MnNi₂Al₃(100) surface (P4/mmm), terminated by half a layer of Al, with MnNi₂ beneath
functional: DFT-r2SCAN
WF: 4.06 eV

YRu₄B₄(101) surface (I4₁/acd), Ru-terminated, with B and YB beneath
functional: DFT-r2SCAN
WF: 4.15 eV